Simulation summary

triclinic BaCoNb2O8 (P-1, No. 2), T = 600 K by r²SCAN+U → κ-weighted median phonon group velocity for transport along the most conductive direction 1.8 km/s, κ-weighted median phonon lifetime for transport along the most conductive direction 0.51 ps
Gd3BiO7 (Cmcm) by HSE06 → optical dielectric constant 4.32, n 2.08, double refraction 0.040, normal-incidence reflectance below the band gap 0.123, electronic part of the polarisability (αel) 19.8 Å³ per formula unit
CdI2-type Cl2V (P-3m1, No. 164) by r²SCAN+U+rVV10 → formation energy per atom -1.62 eV/atom [measured: formation enthalpy -452 kJ/mol (298 K)]
orthorhombic NiOZr3 (Cmcm, No. 63), T = 300 K by r2SCAN (remark: metallic, and in good metals electrons carry most of the heat; the lattice part leaves out scattering by electrons, so may be too high) → electronic thermal conductivity κe at room temperature estimated using the Wiedemann-Franz law 11 W/m-K, lattice thermal conductivity 7.3 W/m-K, lattice thermal conductivity without isotope scattering 7.6 W/m-K, κph with boundary scattering for 100 nm grains 4.8 W/m-K, thermal diffusivity α (lattice only) 3.1 mm²/s, isochoric heat capacity per unit volume 2.35 MJ/(m³ K), heat-capacity-weighted anharmonic linewidth (% of frequency) 1.3
FeNbO4 (C2/m), at 600 K by r²SCAN+U → median phonon MFP for thermal transport 19 nm, median speed of heat-carrying phonons 3.3 km/s, thermal-conductivity-weighted median phonon lifetime 4.4 ps
orthorhombic AsCrOSi (Pmc21, No. 26), T = 300 K by r2SCAN → lattice thermal conductivity 2.4 W/m-K, lattice thermal conductivity without isotope scattering 2.4 W/m-K, κph with boundary scattering for 100 nm grains 1.8 W/m-K, thermal diffusivity α (lattice only) 1.1 mm²/s, isochoric heat capacity per unit volume 2.14 MJ/(m³ K), heat-capacity-weighted anharmonic linewidth (% of frequency) 2.4
Pb2(C2O4)Cl2 (C2/m), electrons by HSE06+SOC → Seebeck coefficient α for a doping density of 1e+18/cm³ at room temperature -646 μV K⁻¹, Seebeck coefficient α for a doping density of 1e+19/cm³ at room temperature -449 μV K⁻¹, Seebeck coefficient α for a doping density of 1e+20/cm³ at room temperature -258 μV K⁻¹, Seebeck coefficient α for a doping density of 1e+21/cm³ at room temperature -99 μV K⁻¹
NaLi2AsO4 (Pmn21), holes by HSE06+SOC (remark: The holes are so heavy that they may hop rather than move in bands, which the calculation assumes) → Seebeck coefficient α for a doping density of 1e+18/cm³ at 900 K 895 μV K⁻¹, Seebeck coefficient α for a doping density of 1e+19/cm³ at 900 K 697 μV K⁻¹, Seebeck coefficient α for a doping density of 1e+20/cm³ at 900 K 499 μV K⁻¹, Seebeck coefficient α for a doping density of 1e+21/cm³ at 900 K 302 μV K⁻¹
L12 AlZr3 by r2SCAN → scattering efficiency of the strongest Raman line 0 ×10⁻⁹ per cm per sr, total Raman scattering efficiency S 0 ×10⁻⁹ per cm per sr
Y4MnOSe6 (P63mc) by r²SCAN and PBEsol+U (remark: signs depend on the cell's orientation) → e15 -0.51 C/m2, e31 -0.07 C/m2, e33 -0.17 C/m2
tetragonal Au2Nb3 (I4/mmm, No. 139) by r2SCAN → elastic compliance sum S11 + S12 at 0 K 3.63 1/TPa, S13 at 0 K -1.79 1/TPa, S33 at 0 K 5.35 1/TPa
La2O2(O2) (C2/m) by r2SCAN → single-axis rms displacement u_rms (La, 298 K) 0.068 Å, single-axis rms displacement u_rms (O, 298 K) 0.088 Å